First-principles data

When Hf2CN (R-3m) is calculated with phonons alone in PBEsol, at 300 K, the mean free path of electrons at 300 K is 10.5 nm.